DFT results

r²SCAN+rVV10 predicts that the etch step (*O)2SiF2 + COF2(g) → (*O)SiF3 + *OCOF (COF2 breaking the Si-O back bond) on α-quartz SiO2(0001) with 9.7 F per nm² (1.44 nm² cell) (remark: one edge is a state of the slab's back) has a computed initial thin-slab band gap including surface states of 6.57 eV and a computed gap between the highest occupied and lowest unoccupied levels of the thin slab with adsorbed products, including surface states of 6.02 eV. HSE06-D3(BJ)//r²SCAN+rVV10 gives the etch step (*Si)(*SiH)2SiBr + HF(g) → (*Si)(*SiH)SiBrF + *SiH2 (HF breaking the Si-Si chain bond) on Si(110) surface with each topmost Si atom bonded to one H atom (1.25 nm² cell) (remark: its k-points omit Γ, so the gap may be too wide) a computed initial thin-slab band gap including surface states of 2.51 eV, an E_HOMO (slab, before reaction, vs. vacuum) of -5.71 eV, a slab LUMO energy vs. vacuum before the reaction step of -3.20 eV, a computed gap between the highest occupied and lowest unoccupied levels of the thin slab at the TS, including surface states of 2.46 eV and a computed gap between the highest occupied and lowest unoccupied levels of the thin slab with adsorbed products, including surface states of 2.47 eV. HSE06-D3(BJ)//r²SCAN+rVV10 predicts that the etch step (*N)2(*NH)SiF + HF(g) → (*N)2SiF2 + *NH2 (HF breaking the Si-N back bond (to *NH), with a neighbouring group of the surface as the proton's relay) on amorphous Si3N4 with 4.3 NH2 and 4.3 NH per nm² (at the Si that starts bonded to F at 1.61, N at 1.70, N at 1.78 and N at 1.82 Å, whose 1.70 Å bond breaks, 1.16 nm² cell) (remark: one patch of a glass that a learned potential made; one site of one small amorphous model; the surface is metastable, as it has a lower form) has a computed initial thin-slab band gap including surface states of 4.58 eV, an E_HOMO (slab, before reaction, vs. vacuum) of -5.38 eV and a slab LUMO energy vs. vacuum before the reaction step of -0.80 eV. HSE06-D3(BJ)//r²SCAN+rVV10 predicts that the etch step *Al + *NH2 + HI(g) → *Al-I + NH3(g) (HI turning NH2 into NH3) on AlN(0001) with 75% of the top-layer Al atoms terminated by NH2 and 25% by NH3 (1.00 nm² cell) (remark: one edge is a state of the slab's back; the polar slab has an unscreened field) has a computed initial thin-slab band gap including surface states of 3.42 eV, an E_HOMO (slab, before reaction, vs. vacuum) of -5.89 eV and a slab LUMO energy vs. vacuum before the reaction step of -2.47 eV. HSE06-D3(BJ)//r²SCAN+rVV10 predicts that the etch step (*C)3SiF + HF(g) → (*C)2SiF2 + *CH (HF breaking the Si-C back bond) on 4H-SiC(0001), with one F on each top Si atom (0.98 nm² cell) (remark: on the hexagonally stacked one of this polytype's two terraces) has a computed initial thin-slab band gap including surface states of 3.38 eV, an E_HOMO (slab, before reaction, vs. vacuum) of -9.10 eV, a slab LUMO energy vs. vacuum before the reaction step of -5.72 eV, a computed gap between the highest occupied and lowest unoccupied levels of the thin slab at the TS, including surface states of 3.35 eV and a computed gap between the highest occupied and lowest unoccupied levels of the thin slab with adsorbed products, including surface states of 3.33 eV. r²SCAN+rVV10 predicts that the etch step (*NH)2(*O)Si(OH) + HCl(g) → (*NH)(*O)SiCl(OH) + *NH2 (HCl breaking the Si-N back bond) on amorphous Si2N2O with 1.7 NH2, 3.4 OH and 3.4 NH per nm² (at the Si that starts bonded to O at 1.62, O at 1.66, N at 1.70 and N at 1.73 Å, whose 1.73 Å bond breaks, 1.18 nm² cell) (remark: its edge-sharing tetrahedra may be unusually reactive; one patch of a glass that a learned potential made; one site of one small amorphous model; the surface is metastable, as it has a lower form) has a computed gap between the highest occupied and lowest unoccupied levels of the thin slab with adsorbed products, including surface states of 4.34 eV. HSE06-D3(BJ)//r²SCAN+rVV10 gives the etch step (*Ge)(*GeH)(*Si)Si(OH) + HF(g) + H2O(g) → (*Ge)(*GeH)SiF(OH) + *SiH + H2O(g) (HF breaking the Si-Si back bond, with H2O as the proton's relay) on Si0.5Ge0.5(100) with each Si–Ge dimer capped by OH at Si and H at Ge, alternating sides along the row (at the Si that starts bonded to O at 1.66, Si at 2.36, Ge at 2.40 and Ge at 2.47 Å, whose 2.36 Å bond breaks, 1.22 nm² cell) (remark: its k-points omit Γ, so the gap may be too wide; one random arrangement of the alloy; other bonds change too) a computed band gap E_g of the thin slab after reaction (surface states included, any gas-phase product removed) of 2.07 eV, a highest occupied orbital energy ε_HOMO of the slab relative to E_vac (post-step, any volatile product removed) of -5.12 eV and a lowest unoccupied orbital energy ε_LUMO of the slab relative to E_vac (post-step, any volatile product removed) of -3.05 eV. HSE06-D3(BJ)//r²SCAN+rVV10 predicts that the etch step (*Ge)SiHF2 + HF(g) → *GeH + SiHF3(g) (HF breaking the last Si-Ge back bond) on Ge(111) surface with each topmost Ge atom bonded to one H atom (1.25 nm² cell) (remark: its k-points omit Γ, so the gap may be too wide) has a computed initial thin-slab band gap including surface states of 1.82 eV, an E_HOMO (slab, before reaction, vs. vacuum) of -5.07 eV, a slab LUMO energy vs. vacuum before the reaction step of -3.26 eV, a computed gap between the highest occupied and lowest unoccupied levels of the thin slab at the TS, including surface states of 1.83 eV, a computed band gap E_g of the thin slab after reaction (surface states included, any gas-phase product removed) of 1.82 eV and a highest occupied orbital energy ε_HOMO of the slab relative to E_vac (post-step, any volatile product removed) of -4.87 eV. HSE06-D3(BJ)//r²SCAN+rVV10 gives the etch step PF3(g) → F (on 2 Mg) + PF2 (on 2 Mg and 1 O) (PF3 breaking its P-F bond) on adsorbate-free MgO(100) (1.41 nm² cell) a computed initial thin-slab band gap including surface states of 4.86 eV, an E_HOMO (slab, before reaction, vs. vacuum) of -6.12 eV and a slab LUMO energy vs. vacuum before the reaction step of -1.26 eV.